Calculated properties

compound, space group, system, functional, remark, result, measured
triclinic La₂B₄O₈BrCl, "P1, No. 1", -, MACE-MPA-0 (machine-learned potential), -, cell volume per atom 14.3 Å³/atom, -
rhombohedral AgCoY₂Sb₂, "R3m, No. 160", -, MACE-MPA-0 (machine-learned potential), -, bulk modulus B_0 77 GPa, -
β-Si3N4, P63/m, "(0001) surface, 7.3 Å film", GGA-PBE, doubtful: it includes the strain energy of another functional's geometry, surface energy σ 2.70 J m-2, Si3N4 (phase not stated): mean surface energy = 1.8 J/m² (clean powder)
Hg2SeTe, R3m, "Ga substituting for Hg (next to 1 Se and 3 Te), 1 in 14", GGA-PBEsol, -, a 4.466 Å; unit-cell edge length c 21.89 Å; mean distance between the dopant and its 4 nearest neighbours 2.597 Å; change in average atomic volume -0.809 %, -